Relaxed structures from a DFT study of these cases:
- an O vacancy with added F near the interface of orthorhombic Hf0.5Zr0.5O2(100) on amorphous SiO2
- an O vacancy near the interface of orthorhombic Hf0.5Zr0.5O2(100) on amorphous SiO2

They can include metastable forms and reference structures, such as a clean host or a free molecule. Learned potentials proposed many of the starting structures, and made any amorphous part.

A periodic cell (FHf25O173Si37Zr25, charge +1), relaxed in r2SCAN:
261
Lattice="11.3069 0 0 0.0483 11.343 0 0 0 25.8547" pbc="T T T"
O 9.702 8.006 0.026
O 11.206 10.279 0.047
O 6.729 1.08 0.15
O 2.895 6.009 0.179
O 4.977 7.635 0.238
O 9.312 1.882 0.252
O 0.37 6.8 0.315
O 7.292 8.845 0.261
O 4.894 4.131 0.39
O 2.474 10.928 0.352
Zr 2.43 1.861 0.94
Zr 9.115 4.136 0.933
Hf 1.105 4.982 0.937
Hf 3.582 9.296 1.032
Zr 11.3 8.617 1.215
Zr 4.658 5.834 1.326
Zr 6.836 10.701 1.26
Hf 10.465 0.626 1.432
Hf 5.913 2.786 1.35
Hf 8.242 7.406 1.413
O 8.797 10.758 1.739
O 4.251 1.612 1.775
O 10.919 3.695 1.807
O 6.611 6.203 1.861
O 1.883 8.464 1.854
O 7.685 3.335 2.415
O 2.028 3.427 2.424
O 5.308 10.098 2.376
O 0.938 1.106 2.454
O 8.907 5.615 2.578
O 9.91 7.942 2.576
O 6.481 1.032 2.739
O 3.197 5.6 2.676
O 4.167 7.924 2.65
O 11.032 10.255 2.69
O 0.696 6.147 2.928
O 5.279 4.056 2.991
O 7.479 8.694 2.964
O 3.006 10.746 3.039
O 9.781 1.637 3.101
Zr 4.588 0.527 3.616
Zr 0.255 2.87 3.611
Zr 2.423 7.35 3.616
Zr 7.061 5.13 3.653
Zr 9.261 9.719 3.728
Hf 7.941 1.828 4.016
Hf 3.42 4.095 4.028
Hf 10.306 6.315 4.019
Hf 5.644 8.608 3.956
Hf 1.252 10.905 3.983
O 3.483 2.004 4.458
O 10.325 4.252 4.513
O 5.814 6.548 4.465
O 1.226 8.808 4.488
O 8.08 11.12 4.528
O 0.494 1.304 5.034
O 5.055 10.355 5.026
O 7.283 3.57 5.057
O 2.738 5.835 5.132
O 9.557 8.11 5.063
O 1.669 3.575 5.237
O 8.461 5.846 5.221
O 6.166 1.315 5.339
O 3.93 8.104 5.256
O 10.701 10.404 5.276
O 4.674 4.273 5.718
O 0.17 6.538 5.726
O 6.948 8.83 5.676
O 2.455 11.101 5.727
O 9.153 2.034 5.759
Zr 2.288 1.82 6.293
Zr 9.091 4.099 6.302
Zr 4.556 6.369 6.284
Zr 0.06 8.651 6.273
Zr 6.833 10.909 6.293
Hf 10.35 0.653 6.613
Hf 8.108 7.445 6.592
Hf 3.635 9.697 6.614
Hf 5.839 2.895 6.669
Hf 1.349 5.154 6.666
O 6.412 6.251 7.112
O 1.914 8.569 7.126
O 4.115 1.761 7.194
O 10.931 3.993 7.171
O 8.661 10.861 7.177
O 0.803 1.156 7.618
O 7.599 3.457 7.729
O 3.129 5.676 7.708
O 9.872 7.981 7.651
O 5.381 10.258 7.668
O 11.021 10.24 7.831
O 8.762 5.71 7.85
O 4.262 8.001 7.868
O 6.5 1.181 7.997
O 1.966 3.417 7.962
O 7.49 8.586 8.334
O 9.736 1.781 8.432
O 5.21 3.973 8.44
O 0.729 6.287 8.353
O 3.038 10.837 8.383
Zr 6.912 5.252 8.919
Zr 2.483 7.455 8.886
Zr 9.195 9.769 8.888
Zr 4.709 0.668 8.98
Zr 0.144 2.912 8.964
Hf 10.184 6.457 9.184
Hf 1.191 10.863 9.154
Hf 5.677 8.734 9.293
Hf 7.898 1.96 9.358
Hf 3.395 4.069 9.363
O 5.661 6.636 9.699
O 1.186 8.799 9.651
O 10.281 4.39 9.837
O 3.484 1.996 10.009
O 8.257 11.311 9.984
O 0.575 1.243 10.144
O 9.578 8.188 10.246
O 2.689 5.852 10.28
O 5.123 10.488 10.274
O 7.259 3.737 10.434
O 8.376 6.018 10.409
O 10.683 10.41 10.364
O 3.86 8.235 10.553
O 6.151 1.49 10.656
O 1.561 3.573 10.678
O 11.278 6.579 11.033
O 6.994 8.986 10.955
O 4.619 4.33 11.079
O 2.225 10.878 11.13
O 9.133 2.248 11.152
Zr 0.118 8.7 11.444
Zr 2.122 1.598 11.544
Zr 9.01 4.316 11.492
Zr 4.417 6.438 11.469
Hf 9.968 0.454 11.662
Zr 6.72 10.999 11.698
Hf 8.214 7.607 11.839
Hf 1.187 5.297 11.885
Hf 5.852 3.076 12.127
O 6.36 6.424 12.179
O 1.808 8.266 12.303
Hf 3.333 9.55 12.287
O 10.801 4.037 12.575
O 8.451 11.148 12.61
O 0.205 1.522 12.669
O 2.961 5.843 12.868
O 9.869 8.232 12.906
O 10.981 10.379 12.937
O 3.43 1.044 12.982
O 8.751 5.859 13.007
O 5.132 10.429 13.098
O 6.052 1.309 13.171
O 4.583 7.792 13.2
O 7.395 3.851 13.258
O 1.796 3.32 13.366
Si 0.184 2.903 13.482
O 7.27 8.347 13.548
O 4.462 3.452 13.613
Si 6.079 7.306 13.582
Si 4.749 0.541 13.789
O 0.746 5.927 13.806
Si 10.328 9.348 14.008
Si 7.752 5.211 14.119
O 2.676 9.928 14.155
Si 3.097 3.563 14.43
Si 2.23 6.185 14.35
O 6.464 6.089 14.644
O 10.833 2.71 14.924
O 0.276 8.796 14.859
O 9.198 9.702 15.121
O 2.834 4.948 15.219
O 2.501 7.51 15.216
Si 1.862 9.004 15.175
O 4.694 0.7 15.417
O 2.78 2.415 15.549
O 8.676 5.03 15.471
O 0.454 0.498 16.071
Si 10.865 1.815 16.268
Si 4.044 1.851 16.372
O 5.002 3.185 16.529
Si 9.571 5.884 16.482
O 9.415 7.448 16.486
Si 9.235 9.082 16.618
O 9.437 1.221 16.732
O 11.1 5.369 16.684
O 1.814 9.664 16.683
O 7.411 2.632 17.16
Si 0.602 10.614 17.162
O 10.506 9.771 17.365
O 11.227 2.881 17.451
O 7.839 9.234 17.452
Si 6.109 3.43 17.663
O 3.678 1.4 17.892
Si 8.439 1.671 17.899
Si 10.917 4.361 17.948
O 6.573 4.96 17.953
O 9.221 5.131 18.073
O 0.829 0.085 18.538
O 7.816 0.445 18.706
Si 7.735 5.54 18.919
O 7.766 7.13 18.94
Si 7.271 8.68 18.887
F 9.169 2.569 19.013
O 5.605 2.738 19.03
O 5.672 8.73 19.204
Si 4.313 1.798 19.346
O 0.351 4.571 19.313
O 1.334 6.951 19.706
Si 0.328 10.989 19.995
O 10.05 11.171 20.03
O 4.786 0.463 20.096
O 0.721 9.443 20.08
O 7.983 9.552 20.056
Si 8.463 11.094 20.061
O 3.383 2.583 20.424
O 7.637 4.95 20.392
Si 1.128 5.501 20.385
O 3.232 8.643 20.404
Si 1.667 8.271 20.595
Si 4.838 8.65 20.622
O 2.573 4.962 20.795
O 5.105 4.423 21.099
O 0.889 0.525 21.178
O 7.912 0.595 21.316
Si 3.612 3.89 21.39
O 5.316 7.32 21.398
Si 6.627 4.522 21.619
O 5.209 9.858 21.635
Si 4.704 0.057 21.675
O 0.203 5.596 21.697
O 7.185 3.09 22.074
O 1.167 7.986 22.113
O 3.231 0.227 22.252
Si 7.202 1.519 22.412
Si 1.708 0.64 22.556
O 5.69 0.976 22.567
O 6.601 5.623 22.812
Si 0.515 6.688 22.866
Si 5.572 6.887 22.943
O 3.456 3.703 22.996
O 1.512 2.14 23.121
O 4.183 6.569 23.688
O 10.461 6.85 23.703
O 1.224 10.935 23.677
O 8.07 1.385 23.769
O 1.687 6.211 23.846
O 6.271 8.097 23.781
Si 2.593 2.876 24.12
Si 2.905 6.919 24.671
O 3.38 1.757 24.957
O 2.745 8.463 25.114
Si 7.927 1.91 25.27
Si 10.216 6.473 25.282
Si 5.924 8.642 25.253
Si 1.15 11.111 25.267
O 1.909 3.604 25.455
O 10.703 4.821 25.508
O 7.448 3.418 25.615
O 5.243 10.078 25.582
O 0.611 1.242 25.775
O 8.658 5.921 25.807

A periodic cell (FHf25O173Si37Zr25, charge -1), relaxed in r2SCAN:
261
Lattice="11.3069 0 0 0.0483 11.343 0 0 0 25.8547" pbc="T T T"
O 11.184 10.258 0.023
O 6.745 1.041 0.117
O 9.312 1.841 0.243
O 2.88 5.982 0.158
O 4.947 7.644 0.237
O 0.349 6.753 0.294
O 7.269 8.83 0.254
O 4.903 4.107 0.38
O 2.444 10.893 0.376
Zr 9.116 4.087 0.917
Hf 1.096 4.949 0.94
Zr 2.425 1.82 0.965
Hf 3.552 9.268 1.047
Zr 11.296 8.584 1.163
Hf 5.928 2.755 1.324
Zr 4.649 5.817 1.291
Zr 6.834 10.688 1.264
Hf 10.465 0.595 1.427
Hf 8.241 7.375 1.374
O 8.8 10.721 1.729
O 4.265 1.586 1.776
O 10.917 3.657 1.815
O 6.604 6.181 1.834
O 1.856 8.425 1.874
O 7.69 3.307 2.402
O 2.028 3.398 2.445
O 5.327 10.077 2.408
O 0.932 1.076 2.466
O 9.916 7.912 2.533
O 8.902 5.591 2.567
O 6.494 1.014 2.723
O 3.211 5.575 2.663
O 4.156 7.912 2.659
O 11.04 10.218 2.676
O 0.701 6.105 2.925
O 5.291 4.021 2.983
O 7.492 8.646 2.959
O 3.011 10.724 3.034
O 9.782 1.605 3.098
Zr 4.603 0.504 3.618
Zr 0.261 2.844 3.618
Zr 7.062 5.108 3.636
Zr 2.422 7.319 3.621
Zr 9.268 9.685 3.711
Hf 7.95 1.805 4.012
Hf 3.434 4.071 4.02
Hf 10.306 6.29 4.005
Hf 5.654 8.585 3.957
Hf 1.254 10.876 3.983
O 3.493 1.98 4.454
O 10.329 4.229 4.507
O 5.822 6.521 4.452
O 1.243 8.787 4.493
O 8.084 11.09 4.509
O 0.502 1.28 5.04
O 7.296 3.55 5.047
O 9.573 8.083 5.042
O 5.061 10.334 5.033
O 2.752 5.809 5.125
O 1.679 3.552 5.236
O 8.471 5.823 5.213
O 6.178 1.293 5.324
O 3.945 8.079 5.261
O 10.712 10.379 5.272
O 4.687 4.249 5.711
O 0.184 6.515 5.71
O 6.962 8.807 5.667
O 2.464 11.078 5.723
O 9.163 2.007 5.754
Zr 2.303 1.8 6.297
Zr 9.104 4.08 6.301
Zr 4.573 6.346 6.288
Zr 0.071 8.63 6.277
Zr 6.849 10.889 6.291
Hf 10.367 0.632 6.621
Hf 8.123 7.423 6.59
Hf 3.648 9.679 6.619
Hf 5.858 2.876 6.666
Hf 1.364 5.136 6.666
O 6.431 6.227 7.1
O 1.926 8.55 7.122
O 4.133 1.738 7.182
O 10.946 3.975 7.165
O 8.681 10.832 7.156
O 0.826 1.136 7.626
O 9.888 7.957 7.636
O 7.62 3.438 7.719
O 3.146 5.662 7.701
O 5.4 10.241 7.664
O 8.78 5.692 7.847
O 11.035 10.226 7.84
O 4.277 7.985 7.866
O 6.519 1.171 7.976
O 1.984 3.403 7.951
O 0.748 6.274 8.345
O 7.508 8.564 8.318
O 9.758 1.76 8.423
O 5.233 3.954 8.425
O 3.052 10.816 8.383
Zr 6.94 5.227 8.928
Zr 2.501 7.448 8.894
Zr 9.201 9.756 8.899
Zr 4.739 0.654 8.982
Zr 0.169 2.898 8.973
Hf 10.207 6.436 9.191
Hf 1.209 10.853 9.172
Hf 5.699 8.719 9.297
Hf 7.923 1.937 9.364
Hf 3.419 4.054 9.366
O 5.692 6.619 9.681
O 1.2 8.793 9.651
O 10.308 4.371 9.831
O 8.227 11.281 9.924
O 3.5 1.98 9.983
O 0.587 1.236 10.163
O 9.604 8.171 10.231
O 2.717 5.842 10.268
O 5.143 10.475 10.266
O 7.301 3.719 10.424
O 8.41 5.992 10.412
O 10.691 10.409 10.382
O 3.887 8.221 10.542
O 6.169 1.478 10.64
O 1.597 3.566 10.656
O 7.021 8.967 10.934
O 11.305 6.565 11.032
O 9.167 2.221 11.149
O 4.649 4.314 11.06
O 2.246 10.873 11.141
Zr 9.045 4.297 11.524
Zr 4.447 6.426 11.464
Zr 0.131 8.692 11.464
Zr 2.167 1.601 11.558
Hf 10.053 0.461 11.711
Zr 6.743 10.987 11.696
Hf 8.237 7.583 11.844
Hf 1.225 5.292 11.896
Hf 5.897 3.071 12.149
O 6.38 6.41 12.16
O 1.834 8.253 12.283
Hf 3.354 9.542 12.319
O 10.87 4.014 12.563
O 8.487 11.133 12.559
O 0.28 1.531 12.705
O 2.998 5.866 12.854
O 9.879 8.234 12.883
O 3.501 1.056 12.953
O 8.779 5.842 13.009
O 10.993 10.364 12.964
O 5.16 10.423 13.096
O 6.098 1.294 13.16
O 7.456 3.843 13.233
O 4.617 7.785 13.192
O 1.911 3.335 13.324
Si 0.296 2.928 13.518
O 7.288 8.333 13.522
O 4.551 3.489 13.611
Si 6.109 7.278 13.579
Si 4.796 0.537 13.808
O 0.797 5.908 13.807
Si 10.323 9.323 14.035
Si 7.817 5.18 14.17
O 2.674 9.926 14.154
Si 3.188 3.575 14.448
Si 2.276 6.199 14.355
O 6.496 6.064 14.623
O 0.296 8.74 14.809
O 11.12 2.802 14.998
O 9.189 9.644 15.133
O 2.914 4.975 15.204
O 2.529 7.531 15.212
Si 1.847 9.014 15.194
O 4.698 0.681 15.412
O 8.697 4.971 15.495
O 2.917 2.439 15.555
O 0.13 0.363 16.053
O 9.114 1.592 16.092
Si 10.678 1.795 16.216
O 9.526 7.359 16.332
Si 4.173 1.869 16.426
O 5.13 3.18 16.613
Si 9.193 8.931 16.613
Si 9.395 5.795 16.719
O 1.729 9.688 16.675
Si 7.769 1.362 17.116
O 10.788 5.067 17.115
Si 0.446 10.562 17.177
O 7.77 9.06 17.408
O 10.422 9.634 17.419
O 11.263 2.525 17.539
O 7.619 3.047 17.534
O 3.657 1.441 17.913
Si 6.143 3.551 17.851
O 8.601 5.72 18.093
Si 11.039 3.935 18.257
O 6.116 5.143 18.251
O 8.657 0.845 18.492
O 0.707 0.006 18.553
Si 7.096 8.944 18.906
O 5.563 2.738 19.138
Si 7.347 5.854 19.06
O 0.992 4.366 19.169
O 5.477 9.082 19.197
F 9.869 3.761 19.297
Si 4.252 1.846 19.382
O 7.305 7.424 19.4
O 1.444 6.92 19.678
O 7.815 10.039 19.843
Si 8.579 0.11 19.889
Si 0.329 10.922 20.048
O 4.644 0.49 20.149
O 0.617 9.347 20.07
Si 1.333 5.434 20.312
O 10.109 11.138 20.428
O 3.323 2.651 20.475
O 7.543 5.116 20.483
O 3.142 8.8 20.504
Si 1.627 8.243 20.593
Si 4.754 8.822 20.639
O 2.762 5.13 20.973
O 1.143 0.4 21.129
O 7.944 1.042 21.052
O 5.171 4.327 21.281
O 5.216 7.444 21.369
Si 3.652 3.901 21.48
O 0.28 5.487 21.567
Si 4.747 0.163 21.73
Si 6.671 4.636 21.742
O 5.191 9.948 21.73
O 1.111 7.906 22.102
Si 7.306 1.695 22.345
O 7.336 3.302 22.341
O 3.354 0.37 22.481
O 5.802 1.118 22.497
Si 1.777 0.62 22.576
Si 0.495 6.557 22.778
O 6.549 5.789 22.883
Si 5.491 7.014 22.903
O 3.426 3.678 23.081
O 1.463 2.101 23.163
O 10.435 6.689 23.636
O 8.131 1.34 23.719
O 4.115 6.659 23.666
O 1.25 10.9 23.675
O 1.636 6.149 23.842
O 6.181 8.222 23.759
Si 2.555 2.832 24.15
Si 2.832 6.907 24.651
O 3.35 1.723 25.002
Si 7.945 1.863 25.216
Si 10.209 6.409 25.234
O 2.655 8.438 25.156
Si 5.883 8.669 25.258
Si 1.143 11.085 25.257
O 1.888 3.558 25.5
O 10.7 4.762 25.509
O 7.458 3.368 25.595
O 5.206 10.092 25.639
O 0.603 1.21 25.786
O 8.656 5.871 25.795
O 9.695 7.959 25.815

A periodic cell (FHf25O173Si37Zr25, charge -1), relaxed in r2SCAN:
261
Lattice="11.3069 0 0 0.0483 11.343 0 0 0 25.8547" pbc="T T T"
O 9.688 7.994 0.016
O 6.726 1.063 0.145
O 11.191 10.265 0.061
O 9.299 1.865 0.244
O 2.872 5.991 0.152
O 4.952 7.633 0.215
O 7.265 8.829 0.232
O 0.342 6.778 0.32
O 4.874 4.104 0.399
O 2.461 10.908 0.39
Zr 2.426 1.848 0.948
Zr 9.107 4.122 0.934
Hf 1.09 4.964 0.926
Hf 3.562 9.262 1.017
Zr 11.291 8.598 1.21
Zr 4.644 5.827 1.29
Zr 6.828 10.685 1.257
Hf 10.456 0.617 1.437
Hf 5.919 2.773 1.357
Hf 8.229 7.4 1.399
O 8.792 10.742 1.734
O 4.254 1.6 1.776
O 10.911 3.683 1.816
O 6.597 6.191 1.846
O 1.868 8.45 1.872
O 7.692 3.327 2.424
O 2.027 3.426 2.432
O 5.311 10.098 2.391
O 0.934 1.1 2.468
O 8.899 5.615 2.579
O 4.166 7.927 2.648
O 9.902 7.933 2.57
O 6.489 1.03 2.738
O 3.214 5.598 2.669
O 11.031 10.246 2.699
O 0.702 6.141 2.935
O 5.291 4.036 2.999
O 7.476 8.689 2.952
O 9.782 1.627 3.106
O 3.009 10.748 3.065
Zr 4.594 0.523 3.621
Zr 0.266 2.866 3.617
Zr 2.427 7.345 3.622
Zr 7.062 5.129 3.652
Zr 9.265 9.71 3.732
Hf 7.947 1.827 4.022
Hf 3.433 4.096 4.028
Hf 10.311 6.313 4.02
Hf 5.646 8.612 3.959
Hf 1.253 10.903 3.996
O 3.495 2.007 4.46
O 10.334 4.251 4.511
O 5.826 6.55 4.459
O 1.24 8.808 4.495
O 8.088 11.116 4.522
O 0.505 1.308 5.049
O 5.067 10.358 5.037
O 7.298 3.574 5.062
O 2.757 5.836 5.13
O 9.573 8.11 5.061
O 1.682 3.579 5.235
O 8.475 5.846 5.222
O 6.186 1.316 5.339
O 3.947 8.106 5.262
O 10.715 10.404 5.287
O 4.691 4.274 5.717
O 0.185 6.538 5.721
O 6.967 8.83 5.667
O 2.465 11.103 5.739
O 9.168 2.031 5.762
Zr 2.311 1.828 6.303
Zr 9.114 4.102 6.309
Zr 4.582 6.372 6.293
Zr 0.08 8.654 6.287
Zr 6.856 10.912 6.301
Hf 10.373 0.659 6.632
Hf 8.129 7.45 6.598
Hf 3.653 9.705 6.627
Hf 5.868 2.901 6.675
Hf 1.375 5.161 6.671
O 6.44 6.25 7.107
O 1.937 8.571 7.125
O 4.141 1.763 7.189
O 10.956 3.998 7.17
O 8.689 10.857 7.165
O 0.837 1.162 7.637
O 9.899 7.981 7.647
O 7.635 3.459 7.73
O 3.159 5.686 7.702
O 5.408 10.266 7.673
O 2 3.428 7.948
O 8.792 5.716 7.853
O 4.289 8.009 7.872
O 11.044 10.252 7.852
O 6.527 1.197 7.987
O 0.763 6.298 8.349
O 7.518 8.593 8.321
O 9.771 1.781 8.433
O 5.25 3.981 8.427
O 3.062 10.839 8.391
Zr 6.958 5.25 8.934
Zr 2.515 7.467 8.902
Zr 9.213 9.78 8.908
Zr 4.748 0.678 8.99
Zr 0.186 2.924 8.977
Hf 10.222 6.462 9.196
Hf 1.219 10.882 9.18
Hf 5.712 8.745 9.306
Hf 7.938 1.958 9.372
Hf 3.438 4.076 9.37
O 5.722 6.651 9.688
O 1.218 8.82 9.651
O 10.329 4.396 9.837
O 8.228 11.298 9.928
O 3.51 2.002 9.985
O 0.595 1.263 10.179
O 9.62 8.197 10.237
O 2.746 5.861 10.264
O 5.148 10.5 10.282
O 7.324 3.744 10.437
O 8.433 6.015 10.415
O 10.704 10.437 10.397
O 1.612 3.589 10.644
O 3.909 8.241 10.554
O 6.187 1.506 10.652
O 7.037 8.987 10.941
O 11.333 6.595 11.025
O 4.686 4.333 11.055
O 2.254 10.9 11.141
O 9.181 2.237 11.16
Zr 9.071 4.32 11.532
Zr 4.483 6.442 11.472
Zr 0.157 8.718 11.465
Zr 2.178 1.632 11.563
Hf 10.082 0.486 11.735
Zr 6.77 11.01 11.694
Hf 8.262 7.6 11.848
Hf 1.241 5.31 11.891
Hf 5.954 3.107 12.16
O 6.419 6.392 12.176
O 1.858 8.3 12.288
Hf 3.385 9.579 12.298
O 10.882 4.032 12.567
O 8.507 11.162 12.575
O 0.298 1.553 12.731
O 3.005 5.908 12.823
O 3.524 1.056 12.937
O 9.919 8.236 12.887
O 8.835 5.867 13.009
O 11.005 10.38 12.99
O 5.198 10.439 13.099
O 6.126 1.32 13.168
O 4.666 7.775 13.21
O 1.913 3.375 13.287
O 7.529 3.861 13.281
Si 0.3 2.954 13.54
O 7.321 8.335 13.523
O 4.569 3.498 13.572
Si 6.156 7.262 13.596
Si 4.819 0.555 13.797
O 0.823 5.937 13.8
Si 10.36 9.31 14.047
O 2.718 9.952 14.143
Si 7.928 5.207 14.214
Si 2.305 6.226 14.342
Si 3.202 3.6 14.398
O 6.588 6.072 14.654
O 0.341 8.766 14.833
O 11.074 2.847 15.008
O 2.984 5 15.142
O 2.572 7.554 15.201
Si 1.902 9.038 15.188
O 9.22 9.573 15.156
O 4.735 0.702 15.41
O 2.861 2.392 15.413
O 8.852 5.053 15.521
O 0.499 0.643 16.183
Si 4.062 1.877 16.363
Si 11.212 2.154 16.519
O 5.076 3.152 16.478
O 9.639 7.378 16.61
Si 9.311 8.97 16.683
O 1.819 9.738 16.66
Si 9.678 5.751 16.778
O 9.68 1.761 16.937
O 11.165 5.156 16.889
Si 0.612 10.702 17.176
O 10.526 9.838 17.349
O 7.459 2.944 17.362
O 7.878 9.166 17.47
Si 6.02 3.577 17.715
Si 0.814 4.019 17.728
O 2.359 4.061 17.691
O 3.663 1.362 17.845
Si 8.569 2.027 18.041
O 6.26 5.149 18.028
O 8.882 5.373 18.142
O 0.869 0.041 18.619
O 7.934 0.649 18.6
Si 7.517 5.691 18.934
Si 7.137 8.796 18.892
O 5.467 2.825 19.034
O 5.507 8.88 19.116
O 7.492 7.269 19.205
Si 4.191 1.871 19.31
F 9.196 2.74 19.304
O 0.285 4.261 19.305
O 1.114 6.801 19.647
O 7.756 9.789 20.014
Si 0.271 10.891 20.012
O 10.006 11.125 20.037
Si 8.423 11.255 19.974
O 4.714 0.548 20.081
O 0.574 9.324 20.061
Si 0.953 5.309 20.302
O 3.076 8.524 20.271
O 3.249 2.59 20.429
O 7.448 4.972 20.378
Si 1.519 8.113 20.497
Si 4.67 8.666 20.513
O 2.427 4.994 20.898
O 4.96 4.452 21.14
O 0.829 0.382 21.235
O 7.935 0.806 21.227
O 5.215 7.373 21.325
Si 3.474 3.901 21.383
Si 4.637 0.092 21.634
Si 6.491 4.569 21.611
O 4.965 9.857 21.573
O 0.059 5.475 21.669
O 1.107 7.857 22.055
O 7.026 3.158 22.171
O 3.209 0.354 22.293
Si 7.161 1.577 22.382
O 5.712 0.885 22.548
Si 1.658 0.611 22.575
O 6.484 5.69 22.798
Si 0.439 6.568 22.798
Si 5.467 6.955 22.867
O 3.355 3.662 23.003
O 1.39 2.093 23.17
O 4.085 6.639 23.637
O 8.044 1.411 23.744
O 10.412 6.799 23.688
O 6.177 8.157 23.728
O 1.247 10.881 23.713
O 1.595 6.157 23.852
Si 2.511 2.837 24.113
Si 2.814 6.904 24.635
O 3.318 1.73 24.962
O 2.665 8.438 25.139
Si 5.889 8.649 25.223
Si 7.915 1.901 25.251
Si 10.196 6.454 25.265
Si 1.148 11.087 25.288
O 1.869 3.574 25.476
O 10.683 4.798 25.512
O 7.434 3.404 25.634
O 5.212 10.077 25.599
O 0.599 1.217 25.798
O 8.643 5.905 25.811
